DFT results

When the gas-phase dissociative electron attachment e⁻ + SnF(OH) → Sn(OH) + F⁻ is calculated with ωB97M-V//ωB97X-D3(BJ) (remark: not checked against measurements), the minimum energy thermochemically required for the reaction at 0 K is 1.98 eV. When a (30-34) twin boundary in TaN with the WC structure is calculated with DFT (r2SCAN) (remark: not checked against measurements; a lower structure may exist; the cut leaves faces that lie above the crystal's plain ones), the separation work is 4.73 J/m^2. When Sn impurity at the Σ5 (210)[001] symmetric tilt grain boundary in face-centered cubic Ir (X_Ir substitutional at the GB, distance to GB plane 1.8 Å, one X atom per 0.83 nm²) is calculated with DFT (r2SCAN) (remark: this method missed its lab check), the E_seg relative to a substitutional site in bulk Ir (negative if bound) is -0.74 eV. We ran HSE06 on r2SCAN geometries on an O atom (bonded to 1 In, 1 Ga and 1 Zn; 2.91 Å from the defect) at interstitial H (charge -1; as H on metal; nearest metals Zn at 1.7 Å, Zn at 2.1 Å, Ga at 2.5 Å, In at 3.2 Å and Zn at 3.4 Å) in amorphous In-Ga-Zn oxide (In:Ga:Zn = 1:3:2) (remark: such values missed their lab check; a learned potential made the glass; usually not the lowest form at this charge) and found that its ¹⁷O quadrupole coupling constant (C_Q) is 5.77 MHz. When the Zr–Mo pair (neutral atoms, isolated) (lowest electronic state found, relative to the separated-atom limit) is calculated with scalar-relativistic ωB97M-V (remark: not checked against measurements), the V(r = 0.3 Å) is 10162.9 eV, the V(r = 0.35 Å) is 6864.6 eV, the V(r = 0.4 Å) is 4890.8 eV, the V(r = 0.45 Å) is 3446.0 eV, the V(r = 0.5 Å) is 2466.6 eV and the V(r = 0.6 Å) is 1372.7 eV. We ran LC-ωPBE-D3(BJ)/SMD//B3LYP-D4 with no outer waters on the aqueous conversion of [MoO2(C4H4O6)(OH)(H2O)]⁻ (distorted octahedral, singlet, ligand bound by 1 alcohol O and 1 carboxyl O, protonated at alcohol O and carboxyl O) to [MoO2(C4H4O6)(OH)]⁻ (square pyramidal, singlet, ligand bound by 1 alcohol O and 1 carboxyl O, protonated at alcohol O and carboxyl O) (balanced by liquid water; ligand, in any protonation state: L-tartrate) (remark: not checked against measurements) and found that its ΔG°(25 °C) is -12.2 kJ/mol. When Mo:HfO2, tetragonal P42/nmc, 12.5% cation-site substitution with 6.25% cation-site vacancies as charge compensation (zero stress, one Hf26Mo4O64 special quasirandom structure (SQS)) is calculated with DFT (LDA) (remark: the same calculation in r2SCAN+rVV10 missed its lab check; the tetragonal cell is distorted, and is tetragonal only on average), the energy relative to the polar orthorhombic Pca2_1 phase is -5.9 meV per formula unit. We ran DFT (PBEsol) on the point defect Re_Al in nickel monoaluminide (NiAl) (space group Pm-3m, cubic) (remark: not checked against measurements; it's magnetic in only some functionals) and found that its ΔE_f relative to the most stable Re site (Ni-rich limit set by E_f = 0 for a native defect) is 0.00 eV, its ΔE_f relative to the most stable Re site (Al-rich limit set by E_f = 0 for a native defect) is 1.92 eV and its ΔE_f relative to the most stable Re site (midpoint chemical potentials) is 0.92 eV. We ran hybrid DFT (HSE06) on the point defect Al_Hf in CdI2-type hafnium disulfide (remark: a lower state may be missing; not checked against measurements) and found that its transition level (+1/−1) above E_v is 0.18 eV and its transition level (+1/−1) below E_c is 1.66 eV. When Y2Zn17 (space group R-3m, rhombohedral) (r2SCAN lattice parameters and atomic positions) is calculated with HSE06 + Boltzmann transport with a constant relaxation time (remark: the same calculation in r2SCAN missed its lab check on Hall coefficients for a constant mean free path; the mean Hall coefficient's sign depends on the scattering that is assumed; may not be converged), the low-field Hall coefficient R_0 for H ∥ a at T = 295 K is -1.21 ×10⁻¹⁰ m³/C, the ordinary weak-field Hall coefficient at 295 K with the field along the c axis (negative for electron-like carriers) is 0.662 ×10⁻¹⁰ m³/C and the ordinary R_H at 295 K (low-field limit, directional average, negative if electron-like) is -0.585 ×10⁻¹⁰ m³/C. When an O atom (bonded to 1 In and 2 Ga at 1.85 to 2.22 Å) in amorphous oxide with a metal composition of In:Ga:Zn = 1:4:1 (quenched sample no. 1, free of defects) is calculated with HSE06 on r2SCAN geometries (remark: such values missed their lab check; a learned potential made the glass), the ¹⁷O quadrupole coupling constant (C_Q) is 5.04 MHz. When the gas-phase reaction BH3(NMe3) → BH3 + NMe3 is calculated with a collision-limit estimate on r2SCAN-D4//PBE0-D3(BJ) (remark: not checked against measurements), the log10(k∞,max/s⁻¹) at 200 °C is 0.9, the log10(k∞,max/s⁻¹) at 300 °C is 3.9 and the log10(k∞,max/s⁻¹) at 400 °C is 6.0.